* (0001) GaN capped with Al2O3, N atom (bonded to 3 Ga at 1.84 to 1.87 Å; 2.0 Å from the defect's centre; 4.2 Å into the GaN from the interface at the Ga face (0001) of GaN) at a Ga vacancy (charge +2; spin moment 1 μB; 3.4 Å into the GaN from the interface at the Ga face (0001) of GaN) in a stack: HSE06 ΔSCF (remark: atoms' shifts narrowly missed their lab check; one small model of the interface; the glass has partly ordered; the mean of any spin-split line; includes a wider rearrangement of the stack; atoms move off their sites; not converged with the cell's size) core-level N 1s binding-energy shift (relative to the same atom without the defect) -1.33 eV
* Ge(100)-p(2×2) (clean, buckled dimers), N atom (in NH2; bonded to 2 H, and to Ge of the surface) of the adsorbed product of the step NH3 → NH2* + H* (NH3 dissociates at a bond to H), adsorption density 0.78 nm⁻²: r²SCAN ΔSCF on r²SCAN+rVV10 geometries (remark: not checked against measurements; the product may have lower forms) core-level N 1s binding-energy shift (relative to N bonded to 3 H in gaseous NH3) -2.96 eV, initial-state part of the N 1s shift (relative to N bonded to 3 H in gaseous NH3) 0.61 eV, final-state (screening) part of the N 1s shift (relative to N bonded to 3 H in gaseous NH3) -3.57 eV
* bare β-Si3N4(0001), N atom (bonded to 2 C and Zr) of intact adsorbed Zr(NMe2)4, coverage 0.67 per nm²: HSE06 ΔSCF on r²SCAN+rVV10 geometries (remark: not checked against measurements; the surface is metastable, as it has a lower form; partly dissociated, with a bond stretched by over 18%) core-level N 1s binding-energy shift (relative to N bonded to 2 C and Zr in gaseous Zr(NMe2)4) 0.53 eV
* (0001) GaN capped with HfO2, N atom (bonded to 4 Ga at 1.91 to 2.00 Å; 2.0 Å from the defect's centre; 1.5 Å into the GaN from the interface at the Ga face (0001) of GaN) at a Ga dangling bond (backed by three N) (charge 0; spin moment 1 μB; 0.7 Å into the GaN from the interface at the Ga face (0001) of GaN) in a stack: PBEsol ΔSCF on HSE06 geometries (remark: atoms' shifts narrowly missed their lab check; one small model of the interface; the mean of any spin-split line) core-level N 1s binding-energy shift (relative to the mean line inside the GaN without the defect) -0.03 eV
* amorphous InGaZnO4 with 6.9 OH groups/nm², N atom (in C8H20N2OTa; bonded to C and Ta) of the adsorbed product of the step O-Ta(NtBu)(NEt2)2* + H2O → O-Ta(NtBu)(NEt2)(OH)* + HNEt2 (earlier: Ta(NtBu)(NEt2)3 binds at O-H and loses NEt2 as HNEt2), adsorption density 0.86 nm⁻²: PBEsol ΔSCF on r²SCAN+rVV10 geometries (remark: not checked against measurements; one small patch, and a learned potential made the glass; the surface is metastable, as it has a lower form; the product may have lower forms) core-level N 1s binding-energy shift (relative to N bonded to C and Ta in gaseous Ta(NtBu)(NEt2)3) -0.76 eV
* bare (0001)-oriented ruthenium surface, N atom (bonded to C and Ta, and to Ru of the surface) of intact adsorbed Ta(NtBu)(NEt2)3, adsorption density 0.63 nm⁻²: RPBE ΔSCF on r²SCAN+rVV10 geometries (remark: not checked against measurements) core-level N 1s binding-energy shift (relative to N bonded to C and Ta in gaseous Ta(NtBu)(NEt2)3, after adding the adsorbate-free surface's work function) 0.17 eV
* 2H-moly disulfide [P63/mmc, #194], N–Re complex (N_{S}–Re_{Mo}), 2H polytype, at the measured lattice, charge 0, atom: N with 1 Re at 2.02 Å and 2 Mo at 2.03 Å, part of the defect: PBEsol ΔSCF on r²SCAN geometries (remark: such values missed their lab check) core-level N 1s binding-energy shift (relative to N on S's site at charge -1) 0.66 eV
* fluorine-terminated m-HfO2(001) with a bridging F density of 7.6 nm⁻², N atom (bonded to N and O) of intact adsorbed N2O, adsorption density 0.95 nm⁻²: PBEsol ΔSCF on r²SCAN+rVV10 geometries (remark: not checked against measurements; one of several forms of this termination; the surface is metastable, as it has a lower form; less sure, as electrons probably drifted into a level that the hole pulls down) core-level N 1s binding-energy shift (relative to N bonded to N and O in gaseous N2O) -0.90 eV
* bare (110)-oriented molybdenum surface, N atom (bonded to O and Co, and to 3 Mo of the surface) of intact adsorbed Co(CO)3(NO), adsorption density 0.89 nm⁻²: RPBE ΔSCF on r²SCAN+rVV10 geometries (remark: not checked against measurements) core-level N 1s binding-energy shift (relative to N bonded to O and Co in gaseous Co(CO)3(NO), after adding the adsorbate-free surface's work function) -4.82 eV
* Si(100)-p(2×2) (clean, buckled dimers), N atom (in C8H24N4Ta; bonded to 2 C and Ta; one of 3 alike) of reacted Ta(NMe2)5 (split into C6H18N3Ta (on Si) and 2 × C2H6N (on Si)), adsorption density 0.85 nm⁻²: PBEsol ΔSCF on r²SCAN+rVV10 geometries (remark: not checked against measurements; other products may be lower) core-level N 1s binding-energy shift (relative to N bonded to 2 C and Ta in gaseous Ta(NMe2)5, a mean over 5 such atoms) 1.33 eV
* α-gallium mononitride, F–Sc complex (F_{N}–Sc_{Ga}), charge +2, atom: N with 3 Ga at 1.94 to 1.96 Å and 1 Sc at 2.05 Å, 2.0 Å from the defect: HSE06 ΔSCF on r²SCAN geometries (remark: such values missed their lab check) core-level N 1s binding-energy shift (relative to the perfect crystal) 0.45 eV
* (101)-oriented α-cristobalite SiO2 with a single-silanol surface concentration of 4.9 × 10¹⁴ cm⁻², N atom (in C6H18N3Ta; bonded to 2 C and Ta; one of 3 alike) of the adsorbed product of the step O-Ta(NMe2)4* + H → O-Ta(NMe2)3* + HNMe2 (earlier: Ta(NMe2)5 binds at O-H and loses NMe2 as HNMe2), adsorption density 0.61 nm⁻²: PBEsol ΔSCF on r²SCAN+rVV10 geometries (remark: not checked against measurements; the product may have lower forms) core-level N 1s binding-energy shift (relative to N bonded to 2 C and Ta in gaseous Ta(NMe2)5, a mean over 5 such atoms) 0.87 eV
* bare (111)-oriented platinum surface, N atom (bonded to 2 C, and to Pt of the surface) of intact adsorbed pyridine, adsorption density 0.94 nm⁻²: r²SCAN ΔSCF on r²SCAN+rVV10 geometries (remark: not checked against measurements) core-level N 1s binding-energy shift (relative to N bonded to 2 C in gaseous pyridine, after adding the adsorbate-free surface's work function) -0.91 eV, initial-state part of the N 1s shift (relative to N bonded to 2 C in gaseous pyridine, after adding the adsorbate-free surface's work function) 2.48 eV, final-state (screening) part of the N 1s shift (relative to N bonded to 2 C in gaseous pyridine, after adding the adsorbate-free surface's work function) -3.39 eV
* TiN(111)–orthorhombic Hf0.5Zr0.5O2–TiN(111) sandwich structure with its oxygen content raised by 5.6 atoms/nm², N atom (bonded to 5 Ti at 1.98 to 2.12 Å; 2.2 Å from the defect's centre; 1.0 Å into the electrode from the electrode's outer plane that the polarization points towards) at a Ti vacancy (2.3 Å into the electrode from the electrode's outer plane that the polarization points towards) in a stack: LAK ΔSCF on r²SCAN geometries (remark: atoms' shifts narrowly missed their lab check; one small model of the interface; the oxide has a head-to-head domain wall) core-level N 1s binding-energy shift (relative to the same atom without the defect) -0.64 eV
* bare AlN(10-10), N atom (in C6H18N3Ti; bonded to 2 C and Ti, and to Al of the surface; one of 2 alike) of the adsorbed product of the step Ti(NMe2)4 → Ti(NMe2)3* + NMe2*, coverage 1.08 per nm²: r²SCAN ΔSCF on r²SCAN+rVV10 geometries (remark: not checked against measurements; the product may have lower forms) core-level N 1s binding-energy shift (relative to N bonded to 2 C and Ti in gaseous Ti(NMe2)4) 0.65 eV, initial-state part of the N 1s shift (relative to N bonded to 2 C and Ti in gaseous Ti(NMe2)4) 1.65 eV, final-state (screening) part of the N 1s shift (relative to N bonded to 2 C and Ti in gaseous Ti(NMe2)4) -1.00 eV
* SiO2/Si3N4, N atom (bonded to 3 Si at 1.71 to 1.75 Å; 2.8 Å from the defect's centre; 6.4 Å into the amorphous Si3N4 from the other interface) at an N vacancy (charge +1; 6.2 Å into the amorphous Si3N4 from the interface) in a stack: HSE06 ΔSCF (remark: atoms' shifts narrowly missed their lab check; one small model of the interface) core-level N 1s binding-energy shift (relative to the mean line inside the amorphous Si3N4 without the defect) 0.55 eV
* h-boron nitride [P63/mmc, #194], C–N complex (C_{B}–N_{B}), at the measured lattice, charge -1, atom: N with 1 C at 1.28 Å and 1 B at 1.44 Å, 1.3 Å from the defect: r²SCAN ΔSCF (remark: such values missed their lab check) core-level N 1s binding-energy shift (relative to the perfect crystal) -2.25 eV, initial-state part of the N 1s shift (relative to the perfect crystal) -1.90 eV, final-state (screening) part of the N 1s shift (relative to the perfect crystal) -0.35 eV
* bare NiSi(010), in the setting Pnma, whose b is the shortest axis, N atom (bonded to 2 C and Hf, and to Si of the surface; one of 2 alike) of intact adsorbed Hf(NEtMe)4, coverage 0.44 per nm²: RPBE ΔSCF on r²SCAN+rVV10 geometries (remark: not checked against measurements; the thin slab distorts; the surface is metastable, as it has a lower form) core-level N 1s binding-energy shift (relative to N bonded to 2 C and Hf in gaseous Hf(NEtMe)4, after adding the adsorbate-free surface's work function) 1.24 eV
* zinc-blende ZnSe, N–vacancy complex (N_{Se}–V_{Se}), charge +1, atom: N with 4 Zn at 1.91 to 1.99 Å, part of the defect: r²SCAN ΔSCF (remark: such values missed their lab check) core-level N 1s binding-energy shift (relative to N on Se's site at charge -1) 0.73 eV, initial-state part of the N 1s shift (relative to N on Se's site at charge -1) 0.72 eV, final-state (screening) part of the N 1s shift (relative to N on Se's site at charge -1) 0.01 eV
* bare (111)-oriented aluminum surface, N atom (in C6H14N; bonded to 2 C, and to Al of the surface) of the adsorbed product of the step SiH3(NiPr2) → SiH3* + NiPr2*, adsorption density 0.91 nm⁻²: RPBE ΔSCF on r²SCAN+rVV10 geometries (remark: not checked against measurements; the product may have lower forms) core-level N 1s binding-energy shift (relative to N bonded to 2 C and Si in gaseous SiH3(NiPr2), after adding the adsorbate-free surface's work function) -2.55 eV
* H-terminated Si0.5Ge0.5(100)-(2×1) (one H per dimer atom), N atom (in NH2; bonded to 2 H, and to Si of the surface) of reacted NH (turned into NH2 (with H from the slab, on Si)), adsorption density 0.82 nm⁻²: r²SCAN ΔSCF on r²SCAN+rVV10 geometries (remark: not checked against measurements; one random arrangement of the alloy; other products may be lower) core-level N 1s binding-energy shift (relative to N bonded to 3 H in gaseous NH3) -2.45 eV, initial-state part of the N 1s shift (relative to N bonded to 3 H in gaseous NH3) 0.68 eV, final-state (screening) part of the N 1s shift (relative to N bonded to 3 H in gaseous NH3) -3.13 eV
* coherent epitaxial film of Al0.25Ga0.75N on the (0001) surface of GaN, N atom (bonded to 1 Al at 1.89 Å and 3 Ga at 1.95 to 1.96 Å; 3.3 Å from the defect's centre; 4.1 Å into the Al0.25Ga0.75N from the interface at the N face (000-1) of GaN) at an N vacancy (charge 0; spin moment 1 μB; 4.1 Å into the Al0.25Ga0.75N from the interface at the N face (000-1) of GaN) in a stack: HSE06 ΔSCF (remark: atoms' shifts narrowly missed their lab check; one small model of the interface; the alloy is an ordered stand-in; the mean of any spin-split line) core-level N 1s binding-energy shift (relative to the same atom without the defect) -0.19 eV
* Si3N4 on the polar planes of GaN, N atom (bonded to 3 Si at 1.79 to 1.82 Å; 2.3 Å from the defect's centre; 4.8 Å into the amorphous Si3N4 from the interface at the Ga face (0001) of GaN) at an N vacancy (charge +1; 3.7 Å into the amorphous Si3N4 from the interface at the Ga face (0001) of GaN) in a stack: HSE06 ΔSCF (remark: atoms' shifts narrowly missed their lab check; one small model of the interface; includes a wider rearrangement of the stack; a lower structure may be missing; includes this model's interface dipole) core-level N 1s binding-energy shift (relative to the mean line inside the GaN without the defect) 0.70 eV